DFT results

Compound	System	Method	Remark	Solute segregation energy to the lowest-energy site from a substitutional site in bulk Cu (negative if bound) [eV]
Ar at the coincidence interface of Cu(111) with Ru(0001)	one solute atom per 0.72 nm², matched at 13:12 surface cells, rotated by 16.1°, Ru strained by -2.7% and -2.7%	DFT (r2SCAN)	not checked against measurements; an idealized interface, with no sites tried inside the Ru	-0.54